Computed values

Calculations on rhombohedral CaLa2HfO6 (R3, No. 146) with EV93 yield a mean electronic relative permittivity of 4.290, a long-wavelength refractive index (mean over directions) of 2.071 and a birefringence (extraordinary less ordinary index) of -0.068. With DFT-LDA, we obtain for trigonal InGa5P5Sb (P3m1, No. 156) a formation energy of -0.26 eV/atom. Calculations on monoclinic Zn2As3Br (C2/c, No. 15) with TASK yield a calculated smallest direct gap of 2.485 eV. With optPBE-vdW, we obtain for A15 V3Ga (Pm-3n) a lowest optical phonon at the zone centre (negative if imaginary) of 87.23 cm⁻¹. With r2SCAN meta-GGA, we obtain for tetragonal NiAu4Ag (P4/mmm, No. 123) (+3% shear strain between [100] and [001]) a calculated band gap of 0.00 eV. Calculations on orthorhombic V2Mn3Al (Cmmm, No. 65) (-0.8% uniaxial strain along [100]) with PET-OMat-S (machine-learned potential) yield an energy relative to the unstrained cell of 0.574 meV/atom and a uniaxial stress, positive in tension of -1.881 GPa. With r2SCAN meta-GGA, we obtain for monoclinic LaAlS2 (P2_1/m, No. 11) a mean distance from S to its nearest neighbour of 2.434 Å. Calculations on monoclinic Al4SiGe3P4 (Cm, No. 8) with r2SCAN meta-GGA yield a formation energy of -0.42 eV/atom. Calculations on cubic Mg6ZnGa (Pm-3, No. 200) with PET-OMAD-S (machine-learned potential) yield a longitudinal speed of sound in a polycrystal of 5.050 km/s, a transverse speed of sound in a polycrystal of 2.964 km/s and an elastic Debye temperature of 360.3 K. With r2SCANh, we obtain for tetragonal NaCuC2 (P4/mmm, No. 123) (-1% biaxial strain in the (110) plane) a calculated band gap of 1.72 eV. With r2SCAN meta-GGA, we obtain for tetragonal CoNi5 (P4/mmm, No. 123) (+0.8% uniaxial strain along [110]) a volume of 10.6 Å³/atom. With DFT-LDA, we obtain for SrAg2Te2 (P-3m1) (remark: doubtful: the cell is unstable against strain in DFT) an elastic constant C11 of 75.62 GPa, an elastic constant C12 of 47.13 GPa, an elastic constant C13 of 40.25 GPa, an elastic constant C33 of 75.08 GPa and an elastic constant C44 of -30.34 GPa.